Simulation summary

Q: What does r2SCAN give for Th$_{3}$GaSe$_{3}$ (Pm$\bar{3}$m)?
A: The resistivity ρ at 300 K is 30.8 μΩ cm.

Q: What does r2SCAN give for Li2Al3Sn (P4/mmm)?
A: The resistivity ρ at 300 K is 9.3 μΩ cm.

Task: estimate the r2SCAN result for Li$_{3}$NaO (R3m).
Answer: resistivity ρ at 300 K 12.0 μΩ cm

Q: What does r2SCAN give for Li2PdSb (F-43m)?
A: The resistivity ρ at 300 K is 14.2 μΩ cm.